monoclinic YSc₂AlN₄ (space group Cm, No. 8) was studied in r2SCAN+rVV10 (remark: doubtful: it includes the strain energy of another functional's geometry), where its formation enthalpy equals -1.90 eV/atom.
Within PBE+D3, trigonal InGaAlP₃ (space group P3m1, No. 156) (in the unit cell of InGaAlAs₃) is found to have a computed Eg of 0.40 eV.
Within PET-OMat-S (machine-learned potential), monoclinic ordered MgGe₀.₅Si₀.₅N₂ (space group Pc, No. 7) is found to have a VRH shear modulus G of 93.45 GPa, a polycrystalline Young's modulus (Hill) of 233.9 GPa, a Poisson's ratio (Voigt–Reuss–Hill average) of 0.251, a longitudinal wave speed cL in a polycrystal of 8.694 km/s, a transverse sound velocity vt of the polycrystalline aggregate of 5.011 km/s and a ΘD (elastic) of 734.9 K.
Within GGA-PBE, a two-dimensional (2D) nanosheet of ordered AlSe₀.₅S₀.₅ is found to have a ⟨dNN⟩ of 2.399 Å, a separation of the outermost nuclei along the surface normal of 4.822 Å, a cell parameter a of 3.677 Å and an Al-site bond length averaged over the 4 nearest neighbours of 2.448 Å.
alpha-aluminum phosphate (at p = 10 GPa) was studied in r²SCAN, where its harmonic mean of the directional hole effective masses equals 3.711 m₀.
trigonal In₂AuCl₃ (space group P3̄m1, No. 164) was studied in GW (G₀W₀@PBE), where its computed direct band gap equals 2.027 eV.
Within PET-OMAD-S (machine-learned potential), Al2PAs (space group R3m) (-1.5% uniaxial strain along [0001]) is found to have a volume of 21.5 Å3/atom.
Within PET-MAD-S 1.6 (machine-learned potential), a two-dimensional (2D) nanosheet of SnPtS₂Se₂ (biaxial in-plane strain ε = -1.2%) is found to have a strain energy of 3.530 meV atom⁻¹ and an avg. in-plane σ2D (tension > 0) of -1.206 N/m.
Within SevenNet-0 (machine-learned potential), Cu5Pt3 (space group P-6m2) is found to have a C44 of 23.59 GPa, a Poisson's ratio (Voigt–Reuss–Hill average) of 0.420, a longitudinal wave speed cL in a polycrystal of 3.909 km/s, a transverse sound velocity vt of the polycrystalline aggregate of 1.451 km/s and a ΘD (elastic) of 202.6 K.
Within MACE-MPA-0 (machine-learned potential), monoclinic Ir₃Co₅Si₈ (space group Cm, No. 8) (remark: without LO-TO splitting) is found to have a maximum zone-center phonon frequency (no LO-TO splitting) of 412 cm⁻¹.
Within GGA-PBEsol, trigonal ordered Sc₀.₅Al₁.₅YN₃ (space group P3m1, No. 156) (in the unit cell of ScIn₂Al₃N₆) is found to have a harmonic mean of the directional hole effective masses of 3.060 m₀.
Within SevenNet-l3i5 (machine-learned potential), Pb3Hf2O7 (space group I4/mmm) is found to have a minimum optical phonon frequency ω_min at the Γ point (imaginary modes negative) of -97.45 cm⁻¹.
hexagonal barium (Ba) (space group P6/mmm, No. 191) was studied in AM05 (remark: doubtful: it includes the strain energy of another functional's geometry), where its ΔE vs. BCC equals 172.2 meV atom⁻¹.
alpha-NaH₂N (space group Fddd, No. 70) was studied in HSE06@PBE, where its computed Eg equals 3.28 eV.
monoclinic Ta₂NbCN₂ (space group Pm, No. 6) (+3% isotropic strain within the (100) plane) was studied in RPBE, where its mean density of states in a window of roughly ±0.2 eV centred on EF equals 0.252 states/eV per atom.
orthorhombic ordered Ge₀.₂₅Si₀.₇₅ (space group Imm2, No. 44) was studied in LDA, where its computed Eg equals 0.26 eV.